DFT results

gaseous B(SH)3⁻, doublet, anion of: tris(sulfanyl)borane; ωB97X-D3(BJ) (remark: the ion is at best metastable); center-to-ligand d_min(B–S): 1.853 Å; maximum B–S distance (central atom to ligand): 1.876 Å; smallest angle subtended at boron by two bonded sulfur atoms: 112 degrees; largest S–B–S bond angle: 119 degrees
H12Si108 model of a-Si:H with 10% H, one Ne atom, at one cell's lowest site, centred 2.27 Å from the nearest atom of the undisturbed glass, closest contact Ne to H 2.35 Å, at rest; r2SCAN+rVV10 (remark: a learned potential made the glass); Bader charge on Ne: -0.04 e; maximum displacement d_max of any glass atom: 0.09 Å; distortion energy of the glass matrix: 0.01 eV
gas-phase reaction GaBr3 + HF → GaFBr2 + HBr; PBE0-D3(BJ); transition-state imaginary wavenumber (magnitude): 323 cm^-1; internuclear distance of the partially broken F-H bond in the activated complex: 1.444 Å; internuclear distance of the partially broken Ga-Br bond in the activated complex: 2.615 Å; interatomic distance between bromine and hydrogen in the transition state, for the bond that forms: 1.530 Å; interatomic distance between gallium and fluorine in the transition state, for the bond that forms: 1.835 Å
glassy Al2SiO5, reaction Si-O + NH3 → Si-NH2 + H-O of one molecule with one Si-O bond, at one 1.61 Å bond picked for a low transition state, with the attacked Si bonded to 4 O, and the leaving O to 1 Si and 1 Al at an angle of 122° to the bond, with the molecule beside it, before it reacts; r2SCAN+rVV10 (remark: a learned potential made the glass; other bonds change too); Bader charge on the attacked Si atom: 3.23 e; Bader effective charge of the departing O atom: -1.62 e; net atomic charge of the molecule's N from Bader analysis: -1.40 e; q_Bader(transferred H): 0.46 e